Calculated properties

We ran rVV10 on Zr3TeSe5 (P31m) and found that its G_H is 20.95 GPa, its VRH Young's modulus is 51.73 GPa, its single-crystal elastic constant C11 is 96.49 GPa, its single-crystal elastic constant C12 is 21.58 GPa, its single-crystal elastic constant C13 is 11.14 GPa and its single-crystal elastic constant C33 is 40.51 GPa.